First-principles data

Calculations on Al₁₀Hg₂NbTaTi₂ (space group P4mm, #99) (middle pair) with r2SCAN yield a minimum Hg–Hg separation of 5.175 Å.
Calculations on a neutral Zn-on-Ga antisite (site 1 of 3) in Ca2Cu3ZnGa4 (space group P-4m2) (30-atom cell, from the pure elements) with PET-MAD-S 1.6 (machine-learned potential) yield an E_form of 0.32 eV.
With PET-OMat-S+D3(BJ) (machine-learned potential), we obtain for As substituting for Se (site 3 of 4) in InGa7Se4S4 (space group Pm) (1 in 8) a substitution energy of 1.32 eV.
Calculations on CdS₃SeZn₃ (space group P1, #1) with SCAN+rVV10 yield a computed band gap Eg of 1.92 eV.